| Crystal | Symmetry | Theory | Result |
|---|---|---|---|
| Sc6FeRh5 | Immm | r2SCAN | mean atoms-in-molecules (AIM) basin volume for Sc 10.2 Å3; mean atoms-in-molecules (AIM) basin volume for Fe 18.8 Å3; mean atoms-in-molecules (AIM) basin volume for Rh 23.2 Å3 |
| Y2Pd3AuSi4 | P-4m2 | r2SCAN | spectral extent of optical hyperbolicity 0.00 eV; interband ε2 averaged over 800–2500 nm 25 |